We ran r2SCAN+rVV10 shifted to the HSE06 gap on C14H11CrNO2 (P-1) and found that its photon energy at which the direct absorption coefficient reaches 1 μm⁻¹ is 2.80 eV, its computed absorption threshold measured from the band-gap energy is 0.03 eV, its photon energy at which the direct absorption coefficient reaches 10 μm⁻¹ is 2.81 eV, its direct-transition absorption coefficient α(589 nm) is 0.00 per μm and its ideal solar conversion efficiency of a 0.5 micron thick PV cell without phonon-assisted absorption is 7.0 %.

We ran DFT-r2SCAN on Na2SeS3 (P21/c) and found that its 4p orbital population per Se atom (occupied states) is 3.5, its 3p orbital population per S atom (occupied states) is 4.8 and its sulfur 3p band centre (filled states only, valence band top at zero) is -1.49 eV.